[r2SCAN] wurtzite Al0.75Sc0.25N doped with 16.7% La on the cation sites, (0001)-oriented film at +1% biaxial strain, single Al28Sc12La8N48 special quasirandom structure (remark: not checked against measurements): lattice constant a = 3.403 Å, lattice constant c = 5.165 Å
[r2SCAN] fcc Ir (Fm-3m, no. 225), vacancy-mediated aluminum diffusion on the iridium sublattice, path: the lowest for long-range travel (remark: the same calculation in PBEsol missed its lab check): migration volume (positive if pressure raises the barrier) = 2.4 Å³, slope of the migration barrier with tensile biaxial strain in the (111) plane (minimum over orientations) = -156 meV/%, slope of the migration barrier with tensile biaxial strain in the (111) plane (maximum over orientations) = -56 meV/%, slope of the migration barrier with tensile strain under uniaxial stress along [100] (minimum over orientations) = -143 meV/%, slope of the migration barrier with tensile strain under uniaxial stress along [100] (maximum over orientations) = 34 meV/%